HSE06 hybrid DFT run on β-silicon nitride, Sb replacing N (Sb_N), charge +1, spin 1/2, on the N site with 3 Si at a mean 1.74 Å, about Cs symmetry, nucleus: Si with 4 N at 1.70 to 1.84 Å, 4.99 Å from the atom with the most spin (remark: this charge is never the stable one; the isotropic part lacks core polarization) finished: principal ²⁹Si hyperfine value (smallest in size) = -11.0 MHz, principal ²⁹Si hyperfine value (middle in size) = -11.3 MHz, principal ²⁹Si hyperfine value (largest in size) = -14.0 MHz
HSE06-D3(BJ)//r2SCAN+rVV10 run on amorphous Al2O3 surface with an OH density of 7.2 nm⁻², reaction O-H* + HfCp2Me2 → O-Hf(C5H5)Me2* + CpH (HfCp2Me2 = bis(cyclopentadienyl)dimethylhafnium), 1.11 nm² surface unit cell (remark: r2SCAN+rVV10 missed its lab check on barriers; a lower path may exist; includes a surface proton's move; one patch of a glass that a learned potential made; the slab has a lower form) finished: activation barrier (from the adsorbed state) = 0.84 eV
transition-state theory on r2SCAN+rVV10 run on non-crystalline SiO2 with 1 mol of OH per 6 mol of Si (simulation cell Si36O75H6), reaction Si-O + HCl → Si-Cl + H-O of one molecule with one Si-O bond, a single typical 1.59 Å bond between the attacked Si (bound to 4 O) and the leaving O (bound to 2 Si, bond angle 172°) (remark: not checked against measurements; the glass is a bond-switching model; the attacked bond doesn't fully break; no tunnelling or back reaction) finished: log10 of the prefactor in s⁻¹ (including the zero-point term, 900 °C) = 12.0
r2SCAN (VASP) run on indium arsenide in F-43m, gallium replacing indium at the intrinsic stacking fault on the (111) plane, q = 0 finished: relaxation volume (far from the fault) = -13.4 Å³